[r²SCAN molecular dynamics] initially bare Mo(110), then modified (added S: 7.2 per nm²), recoil ejection of MoS from the surface, kick along the outward normal to the group MoS as a whole with ligands that it shared with its neighbours, which has 10 Mo-Mo, 1 Mo-S and 3 S-Mo bonds to the surface and whose Mo lies 1.72 Å below the highest atom, 0.84 nm² cell at 0 K, one trajectory after a recoil of 11.58 eV: outward z-displacement of MoS at time 134.19 fs = 3.52 Å, outward z-displacement of MoS at time 167.7 fs = 4.04 Å, outward z-displacement of MoS at time 205.92 fs = 4.55 Å, outward z-displacement of MoS at time 244.14 fs = 5.02 Å